First-principles data

We ran MACE-MPA-0 (machine-learned potential) on VMo₂CrN₄(112̄0) surface [P3m1] (4.2 Å film) and found that its surface energy σ is 1.9 J m⁻². When Zr₂ZnIn [P4/mmm] is calculated with LDA, the average DOS within approximately ±0.2 eV of the Fermi level is 0.912 states/eV per atom and the Fermi velocity averaged over the Fermi surface is 2.749 10⁵ m/s. We ran r2SCAN on BeTlBr₃(001) surface [C2/m] (10.8 Å film) and found that its VBM depth below vacuum is 6.9 eV. When CoTiRhSe₄(010) surface [Cm] (3.5 Å film) is calculated with PBEsol, the VBM depth below vacuum is 4.9 eV. When a neutral silver vacancy (V_Ag) (site 4 of 5) in NiAg₅Cu₆Sn₄ [Pm] (32-atom cell, from the pure elements) is calculated with PBEsol, the formation energy is 0.4 eV. When BaSr₃Cu₂Si₄O₁₄ [Cm] is calculated with PBEsol, the V/N is 14 Å³/atom. When SrGeN₂ [I4̄2d] is calculated with HSE06, the calculated widest gap in the density of states around EF is 3.914 eV and the calculated energy gap between occupied and unoccupied states is 3.914 eV. When ScZrRuCo(110) surface [F4̄3m] (11.2 Å film) is calculated with r2SCAN+rVV10, the vacuum work function is 4.2 eV. We ran r2SCAN+SOC on Pt₈Ge(100) surface [I4/mmm] (12.4 Å film) and found that its vacuum work function is 5.1 eV. We ran PBEsol on P substituting for O (4-fold site) in BaNb4O6 [Cmmm] (1 in 18) and found that its average DOS within approximately ±0.4 eV of the Fermi level is 0.308 states/eV per atom. When C substituting for N (site 1 of 6) in Sc4InAlN6 [P3m1] (1 in 24) is calculated with r2SCAN, the substitution energy is 4.2 eV. We ran HSE06 on cadmium at the zinc position (Cd_Zn) (site 2 of 3) in Y₂AgZn₄Al₃ [C222] (1 in 12) (remark: doubtful: it includes the strain energy of another functional's geometry) and found that its substitution energy is 0.3 eV.